{"compound": "TaSiO4", "space_group": "Pnma", "method": "r²SCAN", "volume [Å³/atom]": 11.5}